Calculations on the reaction Nb-O + CH3OH → Nb-OCH3 + H-O of one molecule with one Nb-O bond in amorphous Nb₂O₅ network (one 3.39 Å Nb–O bond, chosen for its low transition state, attacked Nb coordinated to 5 O, leaving O coordinated to 2 Nb, angles 113° and 134° to the bond, before the molecule is introduced) with r2SCAN+rVV10 (remark: a learned potential made the glass) yield a Bader charge of the attacked Nb of 2.77 e and a Bader charge of the leaving O of -1.09 e.